First-principles data

Task: estimate the HSE12s result for a Zn5PtY6(010) slab [Cmmm] (slab thickness = 22.3 Å).
Answer: electronic DOS in a window of about ±0.2 eV centered on the Fermi energy 0.622 states/eV per atom

Q: What does DFT (r2SCAN) give for ZrMnLiS4 [Imma]?
A: The largest local magnetic moment (spin contribution) is 3.880 μB.

Task: estimate the DFT-PBEsol result for NbZr5C6 [C2/m] (remark: without LO-TO splitting).
Answer: highest Γ-point phonon frequency 678 cm⁻¹

Task: estimate the r2SCAN+D3(BJ) result for a radium-for-rubidium substitution (RaRb) in AgRbCsSb [P21/m] (1 of 8 replaced) (remark: doubtful).
Answer: total magnetization of the cell 0.137 μB and largest local magnetic moment (spin contribution) 0.012 μB

Task: estimate the DFT (r2SCAN) result for a neutral Ti vacancy in Ti2Co [I4/mcm] (24-atom cell).
Answer: electronic DOS in a window of about ±0.4 eV centered on the Fermi energy 1.163 states/eV per atom

Q: What does rev-vdW-DF2 give for an indium-for-tin substitution (InSn) in ordered Sn0.125Si0.875 [P21/m] (1 of 8 replaced)?
A: The electronic DOS in a window of about ±0.4 eV centered on the Fermi energy is 0.132 states/eV per atom.

Task: estimate the DFT (r2SCAN) result for the (100) surface of YCuO3 [Pnma] (9.3 Å film).
Answer: E_surf 1.2 J/m²

Task: estimate the optB86b-vdW result for TaHfSe2Te2 [Cm].
Answer: electronic DOS in a window of about ±0.2 eV centered on the Fermi energy 0.475 states/eV per atom

Task: estimate the DFT-PBEsol result for a neutral interstitial hydrogen atom (H_i) in Co4Y2Si3P [P4mm] (supercell size: 40 atoms).
Answer: largest displacement of a host atom 0.059 angstrom

Q: What does hybrid DFT (HSE06) give for Zn3MgSSe3 [Cm]?
A: The E_f is -1.0 eV per atom.

Q: What does PET-OMat-S (machine-learned potential) give for Nb5HfB4 [P4/m]?
A: The Voigt–Reuss–Hill shear modulus is 152.2 GPa, the aggregate Young's modulus Y (VRH) is 373.2 GPa, the maximum phonon frequency at Γ (simulation cell) is 634.5 cm⁻¹, the energy relative to the composition-weighted average of Nb3B2 and Hf3B2 in their P4/mbm forms is 11.52 meV atom⁻¹, the VRH Poisson's ratio is 0.226 and the v_L (polycrystal) is 7.029 km s⁻¹.

Q: What does rev-vdW-DF2 give for a two-dimensional (2D) nanosheet of boron monoselenide (BSe) [R3m] (layer count 4) (remark: doubtful)?
A: The electron affinity χ is 3.4 eV.

Task: estimate the HISS result for an ordered SnS0.5Te0.5(010) slab [Pmc21] (slab thickness = 9.2 Å).
Answer: electron affinity χ 4.1 eV

Q: What does DFT (r2SCAN) give for a (100)-oriented surface of lithium oxide (Li2O) [P42/mnm] (slab thickness = 10.7 Å)?
A: The E_vac − E_VBM is 3.3 eV.

Q: What does hybrid DFT (HSE06) give for Sn8Pt7Ni [P-3m1] (remark: doubtful)?
A: The electronic DOS in a window of about ±0.4 eV centered on the Fermi energy is 0.270 states/eV per atom.

Task: estimate the HSE12s result for an AlZn4Pd5(110) slab [P4/mmm] (slab thickness = 4.4 Å).
Answer: electron work function 4.5 eV

Q: What does hybrid DFT (HSE06) give for an iron-for-tin substitution (FeSn) in tin disulfide (SnS2) [Fd-3m] (25% Fe doping) (remark: doubtful)?
A: The calculated widest DOS gap near the Fermi level E_F is 0.697 eV.
In the lab, undoped SnS2 (P-3m1) shows a band gap of 2.2 eV (298 K, direct).

Q: What does OFR2 give for PbYb3O [Pm-3m]?
A: The electronic DOS in a window of about ±0.4 eV centered on the Fermi energy is 0.042 states/eV per atom.

Task: estimate the DFT (r2SCAN) result for a neutral Ir interstitial in Y4RuIr2 [R-3m] (28-atom cell, from the pure elements).
Answer: formation enthalpy -1.1 eV

Q: What does optB88-vdW give for a platinum-for-germanium substitution (PtGe) in Co7Hf4Ge6 [Im-3m] (1 of 12 replaced)?
A: The electronic DOS in a window of about ±0.4 eV centered on the Fermi energy is 0.510 states/eV per atom.

Task: estimate the TASK result for Ga substituting for Ge in Ag2ZnGeSe4 [I-4] (1 in 5).
Answer: calculated widest DOS gap near the Fermi level E_F 1.278 eV and calculated energy of the lowest unoccupied state relative to the highest occupied state 0.000 eV

Task: estimate the r2SCAN+SOC result for a sodium-for-zirconium substitution (NaZr) in PdPtZr6 [Pm-3] (1 of 24 replaced) (remark: doubtful: it includes the strain energy of another functional's geometry).
Answer: substitutional energy 2.3 eV

Q: What does DFT (r2SCAN) give for a NiRhLaSi2(100) slab [P4/nmm] (slab thickness = 6.1 Å)?
A: The E_surf is 1.7 J/m².

Q: What does r2SCAN+rVV10 give for a gallium-for-cobalt substitution (GaCo) (site 2 of 2) in Al6Ni3Co2Rh [Amm2] (1 of 4 replaced)?
A: The substitutional energy is 1.4 eV.

Q: What does DFT (r2SCAN) give for a (110) thin film of Pd2ZrMg (thickness ≈ 9 Å, Zn substituted for the outermost Mg)?
A: The electron work function is 4.1 eV.

Task: estimate the DFT (r2SCAN) result for Fe8Si7Ge [R3].
Answer: atomic volume 11 Å^3/atom

Task: estimate the DFT-PBEsol result for MnSc6As2 [P-62m].
Answer: electronic DOS in a window of about ±0.4 eV centered on the Fermi energy 0.855 states/eV per atom

Task: estimate the hybrid DFT (HSE06) result for Sn2RbKS3 [R-3m].
Answer: electron effective mass m* 0.27 m0

Q: What does DFT-PBEsol give for a neutral rhodium monovacancy (VRh) in RhFe7 [Im-3m] (supercell size: 32 atoms)?
A: The electronic DOS in a window of about ±0.4 eV centered on the Fermi energy is 0.967 states/eV per atom, the spin polarization near the Fermi level is 14.56 %, the total magnetization of the cell is 69.31 μB and the largest local magnetic moment (spin contribution) is 2.571 μB.

Task: estimate the vdW-DF2 result for Cu3AgTi2 [P3m1].
Answer: electronic DOS in a window of about ±0.2 eV centered on the Fermi energy 0.808 states/eV per atom

Task: estimate the r2SCAN+SOC result for the (110) surface of Sc3Zn2Ga [P4/mmm] (7.0 Å film).
Answer: electron work function 4.0 eV

Q: What does hybrid DFT (HSE06) give for Sn4Ge3 [P1]?
A: The electronic DOS in a window of about ±0.4 eV centered on the Fermi energy is 0.054 states/eV per atom.